Simulation summary

[ωB97X-D3(BJ)] transition state of the gas-phase ligand exchange Ni(acac)2 + SiH3N(CH3)2 → Ni(N(CH3)2)(acac) + SiH3OC(CH3)(CHC(CH3)(O)), triplet path, step 1 of 2; acac: acetylacetonate: Ni-O distance (bond that the reaction breaks) = 2.01 Å, Ni-O Mayer bond order (bond that the reaction breaks) = 0.44, Si-N distance (bond that the reaction breaks) = 1.99 Å, Si-N Mayer bond order (bond that the reaction breaks) = 0.65, Ni-N distance (bond that the reaction forms) = 1.99 Å, Ni-N Mayer bond order (bond that the reaction forms) = 0.55
[ωB97X-D3(BJ)] gaseous Ni(OH)(iPr-amd), name: (N,N'-diisopropylacetamidinato)(hydroxo)nickel: Ni-O distance = 1.772 Å, shortest Ni-N distance (center to ligand) = 1.912 Å, longest Ni-N distance (center to ligand) = 2.066 Å, N-Ni-N angle = 67 degrees, smallest N-Ni-O angle = 122 degrees, largest N-Ni-O angle = 171 degrees
[ωB97X-D3(BJ)] gaseous Ni(OH)(dmap)⁺, doublet, cation of: (1-dimethylamino-2-propoxo)(hydroxo)nickel: Ni-O distance (center to ligand) = 1.696 Å, Ni-N distance = 1.879 Å, smallest N-Ni-O angle = 89 degrees, largest N-Ni-O angle = 107 degrees, O-Ni-O angle = 163 degrees